Simulation summary

compound & case & functional & QTAIM atomic charge of As in the ground state [e] & change in As Bader charge relative to the perfect crystal [e] \\
\hline
cubic AsGa & pair made of a B-for-Ga substitution and the H interstitial (B_Ga–H_i), charge -1, atom: As with 3 Ga at 2.41 to 2.42 Å, 2.2 Å from the defect & DFT (r2SCAN) & -0.58 & 0.09 \\